Computed values

## low-density a-InGaZnO4 (ρ = 4.75 g/cm³), O atom (bonded to 2 In and 1 Ga; 3.81 Å from the defect) at interstitial H (charge -1; as H on metal; nearest metals In at 1.7 Å, Ga at 2.8 Å, Ga at 3.5 Å and Zn at 3.7 Å)
HSE06 on r²SCAN geometries results
remark: such values missed their lab check; a learned potential made the glass; usually not the lowest form at this charge
¹⁷O quadrupolar coupling constant C_Q: 6.12 MHz